InCuGa2O4 (C2/m), neutral copper vacancy (V_Cu), 32-atom supercell
functional: r²SCAN
density of states within about 0.4 eV of the Fermi level: 0.117 states/eV per atom

LiLuPdGe (F-43m), calcium on the lutetium site (Ca_Lu), substituted fraction x = 1/8
functional: BEEF-vdW
computed widest gap near the Fermi level: 0.291 eV
computed gap between filled and empty levels: 0.000 eV

Zr2Ti3Ge4 (P21/c), (0 1 0)-oriented surface, 6.9 Å thin film
functional: GGA-PBEsol
surface energy: 2.31 J/m2

VAu (P21/m), (1 0 0)-oriented surface, 5.5 Å thin film
functional: HISS
work function: 4.11 eV

ScIn3AlN5 (Imm2)
functional: MACE-MPA-0 (machine-learned potential)
formation energy: -0.55 eV/atom

HgSb2 (I41/amd)
functional: r²SCAN
volume: 27.4 Å³/atom

Ca2ZrO4 (Pbam)
functional: GGA-PBEsol
lowest optical phonon at the zone centre (negative if imaginary): 101.2 cm⁻¹

Ga3PAs2 (C2)
functional: GW (G0W0@r2SCAN)
computed smallest direct gap: 1.987 eV

Sr2Bi2O2S3 (C2/m), phosphorus on the oxygen site (P_O), substituted fraction x = 1/6
functional: LDA
net spin moment of the cell: 1 μB
largest spin moment on one atom: 0.303 μB

BaV3O8 (P21/m), potassium on the barium site (K_Ba), substituted fraction x = 1/4
functional: r²SCAN
substitution energy: 3.48 eV

Pd2AgTe4 (Fd-3m), Bi substituting for Ag, 1 in 8
functional: r2SCAN+SOC
density of states within about 0.4 eV of the Fermi level: 0.558 states/eV per atom

Ir2CoAl, (11-20) film, about 8 Å thick
functional: BEEF-vdW
density of states within about 0.2 eV of the Fermi level: 1.151 states/eV per atom
spin polarisation near the Fermi level: -19.41 %
largest spin moment on one atom: 1.473 μB

Co4FePtNi12 (P-1)
functional: SOGGA11
density of states within about 0.4 eV of the Fermi level: 1.339 states/eV per atom
spin polarisation near the Fermi level: -55.89 %
largest spin moment on one atom: 2.596 μB

TaFePt14 (P4/mmm)
functional: BEEF-vdW
density of states within about 0.4 eV of the Fermi level: 1.052 states/eV per atom
spin polarisation near the Fermi level: -4.67 %
largest spin moment on one atom: 3.243 μB

Cs2RbInI4 (P2/m), tellurium on the iodine site (Te_I) (next to 3 Cs, 1 In and 2 Rb), substituted fraction x = 1/16
functional: DSH
remark: doubtful
computed widest gap near the Fermi level: 2.564 eV

Sb2Se3 (P21/m), P substituting for Se (site 3 of 3), 1 in 24
functional: rSCAN
remark: doubtful: it includes the strain energy of another functional's geometry
substitution energy: 1.21 eV

RbKLi2Se2 (P4mm), chlorine on the selenium site (Cl_Se) (site 2 of 2), substituted fraction x = 1/8
functional: r²SCAN
remark: doubtful
mean distance from the doped site to its 4 nearest neighbours: 2.603 Å

V2Mo, (110) surface slab, ≈11 Å thick, V → Si substitution at the outermost V sites
functional: GGA-PBEsol
mean distance to the nearest neighbour: 2.535 Å
height between the outermost atoms: 8.393 Å
distance from a replaced site to the nearest atom of the rest of the film: 2.518 Å

NbCo3C4 (Pm-3m)
functional: HSE
elastic Debye temperature: 743.2 K

LaCuO3 (R-3c)
functional: r²SCAN
density of states within about 0.4 eV of the Fermi level: 0.241 states/eV per atom

In5Al3P7As (R3m), neutral indium vacancy (V_In) (site 2 of 5), 64-atom supercell
functional: GGA-PBEsol
computed gap between filled and empty levels: 0.000 eV

ordered Ir2Te2.25S0.75 (P1)
functional: LDA
computed band gap: 0.00 eV

Pd4Pt4In (I4/mmm)
functional: GGA-PBEsol
density of states within about 0.4 eV of the Fermi level: 1.017 states/eV per atom
shear modulus (Hill average): 68.03 GPa
Young's modulus (Hill average): 185.4 GPa
elastic constant C11: 319.4 GPa
elastic constant C12: 153.9 GPa
elastic constant C13: 200.3 GPa

rubidium triiodide (RbI3) (Pnma), (0 1 0)-oriented surface, 13.1 Å thin film
functional: HSE
surface energy: 0.04 J/m2

GdBiO4 (C2/c), antimony on the bismuth site (Sb_Bi), substituted fraction x = 1/4
functional: TASK
net spin moment of the cell: 28 μB
largest spin moment on one atom: 6.748 μB

SrCuBi (R3m), silver on the copper site (Ag_Cu) (7-fold site), substituted fraction x = 1/8
functional: HSE
density of states within about 0.4 eV of the Fermi level: 0.091 states/eV per atom

TiCrIrZn (F-43m), (1 1 0)-oriented surface, 10.7 Å thin film
functional: TM
work function: 4.68 eV

Sc3In2Al3N8 (P3m1)
functional: GGA-PBEsol
static dielectric constant: 11.8

Pd3Ni (P63/mmc), (0001)-oriented surface, 4.4 Å thin film
functional: GGA-PBEsol
net magnetic moment: 0.51 μB/atom

Fe2Pt3Al (Cmmm), neutral aluminum vacancy (V_Al), 36-atom supercell
functional: GGA-PBEsol
mean outward shift of the defect site's first shell of neighbours: -0.045 Å
largest shift of a host atom: 0.191 Å

NaSnGaF6 (P312), neutral Cu interstitial, 27-atom cell, from the pure elements
functional: WC
remark: doubtful: it includes the strain energy of another functional's geometry
formation energy: 3.20 eV

YRhPdIn (F-43m), (110) surface, 9.4 Å film
functional: r2SCAN+D3(BJ)-ATM+SOC
density of states within about 0.2 eV of the Fermi level: 0.511 states/eV per atom